Calculated properties

crystal, space group, case, method, remark, result
α-Al2O3, R-3c, "F on O's site next to La on Al's site, charge 0, spin 1/2, about C1 symmetry, nucleus: Al with 5 O at 1.78 to 2.07 Å, 2.79 Å from the atom with the most spin", r2SCAN on HSE06 geometries, this charge is never the stable one, net spin on the atom (in its Voronoi cell) 0.044 electrons
"AlN, layered hexagonal, buckling suppressed by constraint, cation-site dopants Ca (16.7%) and Si (16.7%)", -, "epitaxially strained to the (0001) plane of the wurtzite phase at +3% biaxial strain, single Al32Ca8Si8N48 SQS", HSE06 on r2SCAN+rVV10 geometries, this method missed its lab check, computed band gap (counting any defect levels) 3.60 eV
amorphous In-Ga-Zn oxide (In:Ga:Zn = 2:3:1), -, "In atom (bonded to 6 O; 3.89 Å from the defect) at interstitial H (charge -1; as H on metal; nearest metals Zn at 1.6 Å, Zn at 1.8 Å, In at 2.6 Å, Ga at 3.1 Å and Ga at 3.4 Å)", HSE06 on r2SCAN geometries, "such values missed their lab check, which had only other elements; a learned potential made the glass; usually not the lowest form at this charge; includes a lasting rearrangement of the glass", quadrupole coupling C_Q of ¹¹⁵In -96 MHz
"Co(CO)3(NO)* dissociation to Co(CO)3* + NO* on Co-precovered CoAl(110) (Al/Co termination, 17.6 Co adatoms nm⁻²)", -, A = 0.91 nm², harmonic transition-state theory on optB88-vdW//rev-vdW-DF2, "the same calculation in rev-vdW-DF2 missed its lab check on clean surfaces' barriers; no saddle was found on the path; may be too fast, as any rise to the separated fragments isn't counted", log10 of the reaction probability per collision from the gas (300 °C) 0.0
the reaction SiHCl3* → SiHCl2* + Cl* on Si-terminated tetragonal MoSi2(112) precovered with 8.1 Cl per nm², -, 1.24 nm² cell, RPBE//rev-vdW-DF2, "the surface itself rearranges; the layer has a lower arrangement that the search missed; the layer rearranges into a higher form than its reference, and a lower one may exist; may include a further rebuilding of the surface; the reactant is unbound in this method, so this means little", activation barrier from the adsorbed reactant 3.72 eV
an N vacancy near the interface of Si3N4 on the polar faces of Al0.25Ga0.75N, -, "5.0 Å into the amorphous Si3N4 from interface 1, the metal face, (0001), of Al0.25Ga0.75N against Si3N4, total charge +1, reaction: among the atoms of the N vacancy + H2, a step that breaks Si-N, Si-N and H-H and forms H-Si, N-Si, Si-H, Si-H and Si-N", DFT (r2SCAN), one path at one site in one model; not checked against measurements, reaction energy (final less initial state) -2.96 eV
MoOCl4/SiHCl3/H2 thermal ALD of Mo5Si3 (dosed in that order) on Si-terminated Mo5Si3(110), -, "doses: 10 Pa for 2 s then 100 Pa for 10 s then 100 Pa for 10 s, with 5 s purges", a mean-field microkinetic model on optB88-vdW//rev-vdW-DF2 (worse than guessing on published processes), "this model missed its lab check; some by-products' volatility is assumed; saturation is unsure, as dense layers rebuild the surface; no growth of Mo5Si3, with solid SiO2 favoured; that may be false, as this functional puts deposition too far uphill; not yet steady", net Mo growth per cycle (200 °C) 0.00 atoms/nm²; net Si growth per cycle (200 °C) 0.00 atoms/nm²
adsorbate-free Al (111) facet, -, "C atom (in C3H9Pt; bonded to 3 H and Pt; C-Pt 2.13 Å; one of 2 alike) of reacted Pt(MeCp)Me3 (split into C3H9Pt (on Al) and C6H7 (on Al)), surface coverage 0.91 nm⁻²", r2SCAN ΔSCF on r2SCAN+rVV10 geometries, "its lab check passed, but had no case like this; other products may be lower", "core-level C 1s binding energy (from the Fermi level, calibrated to one measured line) 283.45 eV"